First-principles data

Formula & Space group & System & Functional & Remark & Result & measured \\
\hline
cubic perovskite TlNiF3 & Pm-3m & - & PBEsol & not the ground state & net magnetic moment 0.40 μB/atom & TlNiF3 (6H, P63/mmc): saturation moment per atom = 0.084 μB (77 K) \\
Hg$_{2}$Ge$_{2}$PAs$_{3}$ & No. 5 & +1% biaxial strain in the (001) plane, other dimensions held & PBEsol & - & calculated band gap 0.00 eV & - \\
FeCu$_{2}$Al$_{4}$ & No. 166 & R-3m order with 50% unlike pairs & r2SCAN & - & density 5.098 g/cm³; mean distance to the nearest neighbour 2.433 Å; lattice constant a 4.092 Å; lattice constant c 39.21 Å & - \\
BiPTe$_{2}$S$_{4}$ & No. 1 & at 8 GPa & PBEsol & - & density 6.249 g/cm³; mean distance to the nearest neighbour 2.340 Å; shortest distance from Te to its first shell of neighbours 2.496 Å; longest distance from Te to its first shell of neighbours 2.885 Å; change in volume -24.16 % & - \\
SiHBr$_{3}$ & No. 173 & - & r²SCAN+D3(BJ) & - & mean electron effective mass 0.92 m_e & - \\
Cu$_{5}$Ni$_{3}$ & No. 65 & - & EAM (force field) & without LO-TO splitting & highest zone-center phonon frequency 295 cm-1 & - \\
L21 MnPd$_{2}$Sn & - & - & r2SCAN & - & calculated band gap 0.00 eV & - \\
inverse perovskite Ti$_{3}$InN & - & +1% biaxial strain in the (001) plane & LDA & - & calculated band gap 0.00 eV & - \\